crystal, symmetry, case, functional, shortest Sr···Sr pair distance d_min [Å]
orthorhombic Hf7SrC8, Fmmm, dopants on nearby sites, r2SCAN meta-GGA, 3.197